compound, symmetry, system, functional, remark, theoretical VBM–CBM gap [eV], measured
ordered TaAs0.5P0.5, Imm2, 1/1 superlattice, DFT (PBEsol), -, 0.00, -
InOPZn, Pmc21, -, hybrid DFT (HSE06), doubtful, 0.43, -
AgCuCdSnSe4, I-4, -, hybrid DFT (HSE06), -, 0.62, -
YSi2, P6/mmm, -, hybrid DFT (HSE06), -, 0.00, "YSi2 (phase not stated): band gap 0 eV (metallic, no gap)"
LiBaCaCuO4, Pmmm, 1 + 1 superlattice, HSEsol, -, 1.80, -
Al4NiPt, P4/mmm, 1/1 superlattice, hybrid DFT (HSE06), -, 0.00, -
SmScAs2, R-3m, -, hybrid DFT (HSE06), -, 0.00, -
MnNiSe2, P-4m2, -, hybrid DFT (HSE06), -, 0.00, -
FeReAu2Ga4, P2/m, 2 + 2 superlattice, HISS, -, 0.00, -
NaSmTe2, R-3m, -, DFT (r2SCAN), -, 0.00, -
CdInZr6, Pm-3, 1/1 superlattice, HSE12, -, 0.00, -
Hg5ZnSe2Te4, P3m1, -, DFT-LDA, -, 0.00, -
LaLuO8V2, P2/c, 2/2 superlattice, hybrid DFT (HSE06), -, 4.47, -
ordered Mo0.5W0.5Pt2, Pmmn, 2/2 superlattice, WC, -, 0.00, -
A15 SiW3, -, -, r2SCAN+D3(BJ)-ATM+SOC, -, 0.00, "band gap 0 eV (A15, a metal, no gap)"
CrMnAs2, Pmn21, -, hybrid DFT (HSE06), doubtful: it relaxed to a cell whose proportions differ from the given one's by over 8%, 0.00, -
BiCdSbZn2, P-3m1, 2/2 superlattice, hybrid DFT (HSE06), -, 0.00, -
Ir2TeSeF2, P3m1, 1 + 1 superlattice, DD-r2SCANH, -, 1.90, -
Mn4Pt, I4/m, -, DFT-LDA, not the ground state; doubtful, 0.00, -
damiaoite (In2Pt), -, -, HSE12s, -, 0.00, -
CaIMgSb, -, "sheet, 180°-twisted bilayer, I-on-I stacking", HSEsol, -, 2.06, -
CaPb2Se3, Immm, -, M08-SO, -, 3.40, -
ordered Cs0.75Rb0.25SnSb, Cm, -, hybrid DFT (HSE06), -, 0.53, -
AgIn3SbAsSe2, Pmm2, 3 + 3 superlattice, hybrid DFT (HSE06), -, 0.18, -